Formula, Symmetry, System, Method, E_form [eV]
tetragonal LaAlGe (lanthanum aluminum germanide), I4_1md, "neutral Al-on-Ge antisite, 30 atoms per supercell, pure elements as reference", PBE, 0.6
monoclinic ZrSSe, C2/m, "neutral S-on-Se antisite, 36 atoms per supercell, pure elements as reference", PET-MAD-S 1.6+D3(BJ) (machine-learned potential), -0.5